Calculations on ordered ZnSe₀.₅Te₀.₅ (R3m) (-2% isotropic strain within the (0001) plane) with Stillinger-Weber (force field) yield a lowest optical phonon at the zone centre (negative if imaginary) of 75.90 cm⁻¹.
Calculations on ordered W₀.₅Mo₀.₅N (Imm2) (+2% uniaxial deformation along [100], cell otherwise fixed) with DFT (r2SCAN) yield a density of states within about 0.2 eV of the Fermi level of 0.524 states/eV per atom, a mean Fermi velocity of 5.830 10⁵ m/s, an energy relative to the unstrained cell of 7.895 meV/atom and a uniaxial stress, positive in tension of 12.36 GPa.
With DFT (r2SCAN), we obtain for Ti2SiGe (Pmmm) (+3.38% shear strain between [001] and [010]) a density of states within about 0.2 eV of the Fermi level of 0.518 states/eV per atom, an energy relative to the unstrained cell of -0.902 meV/atom and a shear stress of -0.385 GPa.
Calculations on fluorite-type nickel disilicide with DFT (PBE) yield a lowest optical phonon at the zone centre (negative if imaginary) of 296.2 cm⁻¹.
With PET-MAD-S 1.6+D3(BJ) (machine-learned potential), we obtain for YSc2InN4 (R3m) a formation energy of -1.6 eV/atom.
Calculations on CaCdZnS₃ (P3m1) (+2% isotropic strain within the (0001) plane) with vdW-DF-C09 yield an energy relative to the unstrained cell of 5.011 meV/atom and a mean in-plane stress, positive in tension of 1.592 GPa.
With DFT (PBEsol), we obtain for ordered Ag₂Sb₀.₇₅As₀.₂₅ (P4mm) a theoretical band gap of 0.0 eV.
With DFT (PBEsol), we obtain for CaZnAsF (P6̄m2) (under 6 GPa) a volume of 22 Å³/atom.
Calculations on GeSi2C3 (P3m1) with DFT (PBEsol) yield a formation energy of 0.1 eV/atom.
With DFT (PBEsol), we obtain for LaScP (I4/mmm) a theoretical band gap of 0.0 eV.
With DFT-LDA, we obtain for W₂AuAl₅ (P4/mmm) (under 5 GPa) a density of states within about 0.2 eV of the Fermi level of 0.213 states/eV per atom.
With DFT (PBEsol), we obtain for a sheet of In4Se3S (+0.8% biaxial strain in its plane) a theoretical band gap of 1.3 eV.